K3Y3ZrS8 [R-3m]; r2SCAN+rVV10; splitting of the top two valence bands: 0.00 eV
Ba5MnN5 [C2/m, #12]; HSE; theoretical smallest valence-to-conduction band separation at the same k-point: 0.56 eV